HSE06 (partly with r2SCAN force constants) + T-matrix and Boltzmann transport gives interstitial Cu (Cu_i) in BN (space group F-43m, No. 216) (charge state +1, free-carrier scattering neglected) (remark: the same calculation in r2SCAN missed its lab check on dopants that give free carriers; the defect's scattering is probably a little low; may not be converged in the phonon mesh; from a small supercell, whose images affect the defect strongly) a lattice thermal conductivity at 300 K for a defect concentration of 1 × 10¹⁷ cm⁻³ of 898 W/(m K), a κL at 300 K with 1 × 10¹⁸ defects/cm³ of 859 W/(m K), a lattice heat conductivity for 1 × 10¹⁹ defects per cubic centimeter at 300 K of 662 W/(m K) and a lattice heat conductivity for 1 × 10²⁰ defects per cubic centimetre at 300 K of 247 W/(m K).
HSE06 at r2SCAN's lattice predicts that the N–Au complex (NSi–AuSi) in Si (charge +1, Cs symmetry, local vibrational mode: the highest of 2) has a harmonic frequency calculated in the 64-atom host supercell with one k-point of 656 cm-1.
HSE06 ΔSCF on r2SCAN+rVV10 geometries gives a surface Ga atom (bonded to 4 O; 1.6 Å below the surface's top heavy atom; one of 4 alike) of hydroxylated β-Ga2O3(010) surface with 5.8 terminal and 5.8 bridging OH groups per nm² (remark: its lab check passed, but had no case like this; its calibration, in a metal, may not carry over) a Ga 2p3/2 core ionization energy (vacuum-level reference, calibrated using one measured peak) of 1122.65 eV.
hybrid DFT (HSE06) predicts that the H–C complex (H_i–C_i) in 4H-CSi (energetically preferred configuration in each charge state) (remark: not checked against measurements) has a minimum eigenvalue of the elastic dipole tensor P(q = -1), electron chemical potential at the VBM (positive for a defect that expands the host) of 10.4 eV, an intermediate principal value of the elastic dipole tensor (positive = expansive) for charge state -1, Fermi level at the VBM of 19.1 eV and a largest eigenvalue of the defect force-dipole tensor at charge -1, with the Fermi level at the valence band edge (positive when the defect expands the lattice) of 29.1 eV.
HSE06 ΔSCF on r2SCAN+rVV10 geometries gives a surface O atom (bonded to 2 Al, and to Hf of the adsorbate; accepting an H bond from O; level with the adsorbate-free surface's top heavy atom) beside the adsorbed product of the step O-H* + HfCl4 → O-HfCl3* + HCl on hydroxylated (0001) surface of α-Al2O3 with a bridging OH density of 15.3 nm⁻² (adsorbed at an areal density of 0.73/nm²) (remark: its lab check passed, but had no case like this; the product may have lower forms) a BE(O 1s) relative to E_vac of the surface prior to adsorption (single-line experimental calibration) of 534.07 eV and a ΔBE(O 1s) vs. the substrate peak of -0.09 eV.
rev-vdW-DF2//r2SCAN+rVV10 predicts that the reaction [C4H7O2]* + HfCl4 → Cl* + [C4H7O2]HfCl3 at a full inhibitor layer of butanoic acid (bound by nPrCOOH + OH* → C4H7O2* + H2O; 3.4 per nm²), less one molecule per cell, on a-SiO2 with a surface OH coverage of 4.1 per nm² (cell footprint 1.45 nm²) (remark: not checked against measurements; one patch of a glass that a learned potential made; the separated products may be too high; the slab has a lower form) has a ΔE_rxn (separated reactants → separated products) of 0.54 eV.
r2SCAN+rVV10 predicts that the reaction HfCl4 → HfCl3* + Cl* at a full inhibitor layer of bis(dimethylamino)dimethylsilane (bound by SiMe2(NMe2)2 → SiC6H17N2* + ½ H2; 1.2 per nm²) on bare Pt(111) (1.67 nm² cell) has a transition-state Bader charge of the reacting Pt atom of 0.12 e, a transition-state Bader charge of the reacting Hf atom of 2.29 e and a transition-state Bader charge of the reacting Cl atom of -0.48 e.
DFT (r2SCAN) predicts that Ru at the fcc Rh Σ5 (310)[001] symmetric tilt GB (solute at the Rh site with the most free volume, 1 atom per 0.91 nm²) (remark: this method missed its lab check) has an impurity segregation energy with respect to the substitutional position in bulk Rh (negative = attractive) of 0.27 eV.
DFT (PBEsol) predicts that the Si adatom on Si-terminated C49 TiSi2(021) (top atoms shifted to the lowest form found in the cut's own cell) (remark: the same calculation in r2SCAN missed its lab check on pure metals' adatoms; a lower path may exist; uses lower magnetic states in which it wasn't relaxed) has a migration barrier perpendicular to [100] of 1.19 eV and an E_f + Em, diffusion ⊥ [100], stoichiometric, 300 °C of 1.52 eV.
DFT (PBEsol) predicts that Sc on Ir's site in fcc Ir (space group Fm-3m) (remark: this method missed its lab check) has a hydrostatic strain-induced shift in formation energy at ΔV/V = -1.5% of 95 meV, a hydrostatic strain-induced shift in formation energy at ΔV/V = +1.5% of -100 meV, a change in defect formation energy at -2% biaxial strain in the (111) plane of 178 meV, a change in defect formation energy at +2% biaxial strain in the (111) plane of -209 meV, a ΔEf at -1% strain under uniaxial stress along [100] of 25 meV and a ΔEf at +1% strain under uniaxial stress along [100] of -31 meV.
harmonic transition-state theory on RPBE//rev-vdW-DF2 gives cyclo[CCHCHCHCHCH]* → cyclo[CCCHCHCHCH]* + H* on Mo(321) a base-10 logarithm of the forward reaction rate constant in s⁻¹ at 200 °C of 9.2, a base-10 logarithm of the forward reaction rate constant in s⁻¹ at 300 °C of 10.0, a base-10 logarithm of the forward reaction rate constant in s⁻¹ at 400 °C of 10.5 and a log10(k_rev/s⁻¹) at 300 °C, per site at unit coverages of 3.5.
r2SCAN on r2SCAN+rVV10 geometries predicts that a substrate-free film of 8 cation planes cut parallel to (100) from a halite-type MgO crystal (Fm-3m) (2×2 supercell, 5 H2O adsorbed on each surface per 35 Å² cell) (remark: not checked against measurements) has an energy relative to the bulk rock salt (Fm-3m) phase and free H2O at 0 K of -125.8 meV per cation.
harmonic transition-state theory on optB88-vdW//rev-vdW-DF2 gives the reaction AlCpCl* → AlCl* + (Cp)* on Al-terminated Al3Ti(110) (remark: the same calculation in rev-vdW-DF2 missed its lab check on barriers) a base-10 logarithm of the forward reaction rate constant in s⁻¹ at 200 °C of 6.9, a base-10 logarithm of the forward reaction rate constant in s⁻¹ at 300 °C of 8.0, a base-10 logarithm of the forward reaction rate constant in s⁻¹ at 400 °C of 8.7 and a log10(k_rev/s⁻¹) at 300 °C, per site at unit coverages of 10.4.
r2SCAN+rVV10 + SOC predicts that C_Se in free-standing monolayer 1T-ZrSe2 (remark: one charge is never the lowest in HSE06 (negative U); such values missed their lab check) has a (2+/+) thermodynamic transition level above the valence band edge of -0.18 eV, a (2+/+) thermodynamic transition level below the conduction band edge of 0.87 eV and an absolute (+2/+1) transition level (vacuum level = 0) of -6.01 eV.
rev-vdW-DF2 predicts that the band of the antisymmetric Si-H stretch of SiH3 bonded to N (one mode per cell) at the reacting site after the step N-H* + SiH3(NiPr2) → N-SiH3* + HNiPr2 on β-Si3N4(0001) surface terminated with 6.0 NH2 and 6.0 NH per nm² (cell covering 1.5 square nanometres) (remark: the product may have lower forms) has a mean bond length ⟨r⟩ of the stretching bonds of 1.503 Å.
rev-vdW-DF2//r2SCAN+rVV10 gives the reaction O-[C6H11]* + Hf(NMe2)4 → O-Hf(NMe2)3* + [C6H11]NMe2 (Hf(NMe2)4 = tetrakis(dimethylamido)hafnium) at a full inhibitor layer of 3-hexyne (bound by hexyne + H* → C6H11*; 2.8 per nm²) on Cu2O(100) with 5.6 bridging OH per nm² (a model of copper's native oxide) (1.43 nm² cell) (remark: not checked against measurements) a ΔE, separated reactants → adsorbed products of 2.56 eV and a ΔE_rxn (separated reactants → separated products) of -0.40 eV.
DFT (r2SCAN) predicts that the H–C complex (H_i–C_O) in monoclinic HfO2 (energetically preferred configuration in each charge state) (remark: not checked against measurements) has a defect relaxation volume in charge state -1 at EF = E_VBM of 7.3 Å^3, a relaxation volume in charge state -1 with the Fermi level at the conduction band minimum of 6.4 Å^3, a change in formation energy per unit tensile biaxial strain in the (001) plane for charge state -1 with the Fermi level at the valence band maximum of -93 meV/% and a first derivative of the defect formation energy with respect to tensile strain, [100] uniaxial stress, q = -1, Fermi level pinned at the top of the valence band of -58 meV/%.
DD-r2SCAN gives the H–vacancy complex (H_i–V_Ga) in GaN (N↑ − N↓ equivalent to 2 μB at q = 0 and 1 μB at q = -1) (remark: the spin is unsure; such values missed their lab check) a reorganisation energy λ for q = 0, starting at the q = -1 equilibrium geometry of 0.57 eV, a Huang–Rhys factor for lattice relaxation after the charge-state change -1 → 0, evaluated in charge state 0 of 14, an effective phonon energy ħΩ in charge state 0, along the 0/-1 configuration coordinate of 35 meV, a reorganisation energy λ for q = -1, starting at the q = 0 equilibrium geometry of 0.65 eV, a Huang–Rhys factor for lattice relaxation after the charge-state change 0 → -1, evaluated in charge state -1 of 15 and an effective phonon energy ħΩ in charge state -1, along the 0/-1 configuration coordinate of 37 meV.
RPBE on r2SCAN+rVV10 geometries gives one Y atom on a free-standing 1H-MoSe2 sheet with an isolated Mo vacancy (remark: the same calculation in r2SCAN+rVV10 missed its lab check) a binding energy at the global-minimum site with respect to the free atom, positive if bound of 8.80 eV, an energy of the transition state for crossing the sheet, with the free atom as zero of -5.00 eV, an energy at the global minimum site vs. adatom on the pristine sheet of -7.40 eV and an energy of the penetration transition state referenced to the adatom on the pristine sheet of -3.60 eV.
r2SCAN+rVV10 gives polar Pca2₁ ZrO2 containing Mn on 9.38% of cation sites together with compensating O-site vacancies on 4.69% of O sites (cell relaxed to zero stress, single Zr29Mn3O61 SQS, lowest-energy polarization inversion path found with no imposed uniformity, 32 f.u.) (remark: a more distorted form of the stress-free polar phase is lower) a transition-state cell volume normalized per cation site of 33.78 Å^3 and a calculated band gap Eg (at the transition state) of 1.75 eV.
HSE06 ΔSCF on r2SCAN geometries predicts that the nearest metal to an H on metal at an O vacancy holding one H (charge +1) in amorphous In-Ga-Zn-O (In:Ga:Zn = 1:1:4) (remark: not checked against measurements; a learned potential made the glass; some sites include a lasting rearrangement of the glass) has a 1σ of the Ga 2p CLS (N = 5 sites with Ga as that atom) of 0.20 eV and a 1σ of the Zn 2p CLS (N = 6 sites with Zn as that atom) of 0.16 eV.
ωB97X-D3(BJ) gives gaseous Ir(C5Me5)(C2H4)2⁺ (doublet, cation of: bis(ethylene)(pentamethylcyclopentadienyl)iridium) a lowest Hirshfeld spin population on one ethylene ligand of 0.14 and a highest Hirshfeld spin population on one ethylene ligand of 0.15.
rev-vdW-DF2 predicts that AlH(N(CH3)3)* decomposition to AlH* and N(CH3)3* over Ru(0001) has an Al–N distance in the transition state, breaking bond of 3.30 Å, a TS imaginary mode frequency with a frozen slab (absolute value) of 82 cm-1, a net QTAIM charge on the adsorbate in the transition state of 0.86 e and a ΔZPE‡ (forward) of -0.09 eV.
HSE06-D3(BJ)//r2SCAN+rVV10 predicts that the reaction Ge-H* + SiHCl3 → Ge-SiHCl2* + HCl on Si0.5Ge0.5(100)-(2×1) with the dangling bond of each dimer atom saturated by one H (cell footprint 1.22 nm²) (remark: r2SCAN+rVV10 missed its lab check on barriers; one random arrangement of the alloy; other bonds change too) has a surface reaction barrier starting from the adsorbed state of 1.76 eV and an apparent barrier (transition state vs. separated reactants) of 1.27 eV.